Calculated properties

compound & symmetry & method & remark & result \\
\hline
B4CO4 & I-4 & DFT-PBEsol & - & incompressibility 258 GPa \\
In2Al3P3Sb2 & R3m & r2SCAN+rVV10+SOC & doubtful: it includes the strain energy of another functional's geometry & heat of formation -0.35 eV atom⁻¹ \\
HfTiGe2Te2 & P4mm & DFT (LDA) & - & calculated energy gap 0.00 eV \\
NbCu & Cmcm & mTASK & - & density of states N(E) averaged over approximately E_F ± 0.2 eV 0.556 states/eV per atom \\